Simulation summary

crystal	space group	case	functional	harmonic mean of the directional hole effective masses [mₑ]
zinc-blende BePo	-	-	TASK	0.213
Sn3O4	P2_1/c	isolated sheet, 1-layer	rev-vdW-DF2	1.020
Ga3AlP2As2	Pm	-	r2SCAN	0.237
CdAt2	R-3m	isolated sheet, 4-layer	r²SCAN+rVV10	0.533